Calculated properties

[r2SCAN] Al impurity at the hcp Ru (101̄3)[12̄10] symmetric tilt GB, dopant on Ru site, 4.5 dopant atoms/nm²: shortest Al-Ru distance = 2.50 Å, shortest Al-Al distance = 2.70 Å, Bader charge of the Al solute = 1.95 e, expansion normal to the boundary, relative to the clean one = -0.02 Å